Simulation summary

r²SCAN gives the recoil ejection of F from the surface of hydroxylated m-HfO₂(1̄11) (terminal OH: 2.3 nm⁻², bridging OH: 2.3 nm⁻²) with 3.1 nm⁻² F replacing OH (F bonded to 2 Hf atoms of the slab and 0.81 Å lower than the highest atom, initial velocity along the outward normal, 1.31 nm² supercell, T = 0 K) a mean F-Hf bond length between it and the substrate before the kick of 2.30 angstrom, a net atomic charge from Bader analysis of the F atom about to be kicked of -0.78 e and a mean Bader charge on the bonded Hf neighbors before the kick of 2.67 e.